Simulation summary

HSE06 run on In2GaAl3N6 (R3), neutral N vacancy (site 1 of 4), 48-atom cell finished: calculated widest gap near the Fermi level = 3.009 eV, calculated gap between filled and empty levels = 0.000 eV
PBEsol0 run on Mg3VO4 (P2/c), point defect Li_{i}^{×}, 32-atom host supercell (remark: doubtful) finished: calculated widest gap near the Fermi level = 2.675 eV, net spin moment of the cell = 0.250 μB, largest spin moment on one atom = 2.466 μB
sX-LDA run on In2Al4P5Sb (P3m1), neutral P-on-In antisite (next to 4 P), 36-atom cell finished: calculated widest gap near the Fermi level = 0.249 eV, calculated gap between filled and empty levels = 0.249 eV
LDA run on AgC2N2H4S (P-1) finished: calculated widest gap near the Fermi level = 2.891 eV, calculated gap between filled and empty levels = 2.891 eV
HSE06 run on ZnIn2SnO6 (R3), Bi substituting for Sn, 1 in 7 finished: calculated widest gap near the Fermi level = 1.481 eV, calculated gap between filled and empty levels = 0.516 eV, largest spin moment on one atom = 0.163 μB
HSE06 run on LuScHfO5 (Cmc2_1), point defect V_{O}^{×} (site 1 of 5), 32-atom host supercell finished: calculated widest gap near the Fermi level = 3.701 eV, calculated gap between filled and empty levels = 2.211 eV
AK13 run on Rb2Ni3S4 (Fmmm), point defect S_{Ni}^{×} (site 2 of 2), 36-atom host supercell finished: calculated widest gap near the Fermi level = 1.140 eV, calculated gap between filled and empty levels = 1.140 eV
HSEsol run on ordered GaAs0.125Sb0.875 (P2), point defect Sb_{Ga}^{×} (site 2 of 4), 32-atom host supercell finished: calculated widest gap near the Fermi level = 0.337 eV, calculated gap between filled and empty levels = 0.000 eV